formula, space group, system, functional, remark, result, expt.
Mo2SiC, Imm2, -, PET-MAD-S 1.6 (machine-learned potential), -, "polycrystalline shear modulus in the Voigt-Reuss-Hill approximation 125.4 GPa; Hill-averaged Young's modulus 327.4 GPa; ν_VRH 0.306; speed of sound (longitudinal, polycrystalline) 7.457 km s⁻¹; transverse sound velocity v_t of the polycrystalline aggregate 3.944 km s⁻¹; θ_D from the mean sound velocity 574.1 K", -
MnRu2Bi, Fm-3m, -, DFT (LDA), -, formation energy from the elements 0.40 eV/atom, -
CsHSe, "Pm, no. 6", -, RPA@r²SCAN, doubtful: it includes the strain energy of another functional's geometry, formation energy from the elements -0.85 eV/atom, CsHSe (Pm-3m): formation enthalpy = -36.7 kcal/mol (298 K)
MgBi₂F₈, "C2/m, no. 12", -, SevenNet-l3i5 (machine-learned potential), -, lowest optical-branch frequency at the BZ center (negative for an imaginary mode) 72.15 cm-1, -
ScZr₄Cd, "Cmmm, no. 65", -, DFT-HSE06, doubtful: it relaxed to a cell whose proportions differ from the given one's by over 8%, calculated energy band gap 0.00 eV, -
CoNi₃Cu₂, "P2/m, no. 10", -, PBEsol+SOC, -, mean density of states in a window of roughly ±0.2 eV centred on E_F 1.116 states/eV per atom; largest local magnetic moment (spin contribution) 1.661 μ_B; magnitude of the largest atomic orbital magnetic moment 0.085 μ_B, -
Al₂GaB₂P₅, "Cm, no. 8", "ε_[010] = +3%, uniaxial", PBEsol+D3, -, calculated energy band gap 0.59 eV, -
V₃Nb₃Ir₂, "R32, no. 155", -, DFT-r2SCAN, -, formation energy from the elements -0.48 eV/atom, -
W₂Al₂SO₇, "Imm2, no. 44", -, DFT-r2SCAN, -, average volume per atom 11.2 A^3/atom, -
Ga₅PBi₃Sb, "R3m, no. 160", -, DFT-HSE06, -, average volume per atom 28.9 A^3/atom, -
CaPb₂SnTe₄, "P4/mmm, no. 123", -, MACE-MPA-0 (machine-learned potential), -, average volume per atom 34.3 A^3/atom, -
ThTlInF₆, "P-6, no. 174", (0001) plane strained biaxially by -1.5%, DD-PBE0, -, calculated minimum direct band gap 4.281 eV, -
CdIr₂Sn₂, "P-3m1, no. 164", -, DFT-HSE06, -, average volume per atom 19.2 A^3/atom, -
ordered Ge₀.₂₅Si₀.₇₅O₂, "P-4, no. 81", -, DFT-PBEsol, -, formation energy from the elements -2.55 eV/atom, -
In₄GeS₃, "I4/mmm, no. 139", -, DFT-HSE06, -, mean density of states in a window of roughly ±0.2 eV centred on E_F 0.229 states/eV per atom, -
BaCoCuP₂, "I-4m2, no. 119", -, SevenNet-l3i5 (machine-learned potential), -, polycrystalline shear modulus in the Voigt-Reuss-Hill approximation 37.18 GPa; Hill-averaged Young's modulus 96.96 GPa; single-crystal elastic constant C11 157.2 GPa; single-crystal elastic constant C12 45.38 GPa; single-crystal elastic constant C13 64.38 GPa; single-crystal elastic constant C33 94.17 GPa, -
La₂PdZnAs₂O₂, "P-4m2, no. 115", -, rev-vdW-DF2, -, mean density of states in a window of roughly ±0.2 eV centred on E_F 0.449 states/eV per atom, -
TiNiSi, "P-62m, no. 189", -, DFT-r2SCAN, -, formation energy from the elements -0.83 eV/atom, -
HfZrGe₂O₈, "I-4m2, no. 119", -, PET-MAD-S 1.6 (machine-learned potential), -, polycrystalline shear modulus in the Voigt-Reuss-Hill approximation 92.87 GPa; Hill-averaged Young's modulus 243.4 GPa; single-crystal elastic constant C11 376.8 GPa; single-crystal elastic constant C12 81.36 GPa; single-crystal elastic constant C13 143.8 GPa; single-crystal elastic constant C33 460.7 GPa, -
InHCl, "Immm, no. 71", using the InHBr cell parameters, DSH, -, calculated energy band gap 3.44 eV, -
ZrAgZnIn, "P4mm, no. 99", -, HISS, -, lowest optical-branch frequency at the BZ center (negative for an imaginary mode) 87.81 cm-1, -
Ba2InPO6, Fm-3m, +1.5% biaxial strain in the (001) plane, DFT-HSE06, -, average volume per atom 12.4 A^3/atom, -
Zn₃PBrI₂, "Pm, no. 6", -, MACE-MPA-0+D3(BJ) (machine-learned potential), -, "polycrystalline shear modulus in the Voigt-Reuss-Hill approximation 16.55 GPa; Hill-averaged Young's modulus 42.37 GPa; ν_VRH 0.280; speed of sound (longitudinal, polycrystalline) 3.384 km s⁻¹; transverse sound velocity v_t of the polycrystalline aggregate 1.870 km s⁻¹; θ_D from the mean sound velocity 204.0 K", -
Ti6RhTe2, P-62m, -, PET-OMat-S (machine-learned potential), -, lowest optical-branch frequency at the BZ center (negative for an imaginary mode) 89.04 cm-1, -
HfW3C2As2, P3m1, -, DFT-PBEsol, -, incompressibility 230 GPa, -
MgTiIrPt, I-4m2, -, HISS, -, calculated energy band gap 0.00 eV, -
RuNiCu₄, "P4/mmm, no. 123", -, DFT-PBEsol, -, average volume per atom 11.5 A^3/atom, -
Cd3SnTe4, I-42m, -, PET-OMAD-S (machine-learned potential), -, lowest optical-branch frequency at the BZ center (negative for an imaginary mode) 23.64 cm-1, -
YTiMoIr₂, "I-4m2, no. 119", -, DFT-PBEsol, -, resistivity ρ at 300 K 27.3 μΩ cm, -
ZrRu4Al3, P4/mmm, -, DFT-PBEsol, -, incompressibility 212 GPa, -
PbSn₃Te₄, "Cmmm, no. 65", -, DFT-r2SCAN, -, calculated energy band gap 0.18 eV, -
HfTiNbC₃, "I4mm, no. 107", -, DFT-r2SCAN, -, "mean density of states in a window of roughly ±0.2 eV centred on E_F 0.241 states/eV per atom; Drude ħω_p (rms average over x, y and z) 5.148 eV; in-plane Drude plasma frequency 5.004 eV; Drude plasma energy ħω_p along the c axis 5.424 eV; direction-averaged resistivity scaling figure of merit (ρ_0λ) 13.12 10⁻¹⁶ Ω m²; ρλ perpendicular to the c-axis 13.68 10⁻¹⁶ Ω m²", -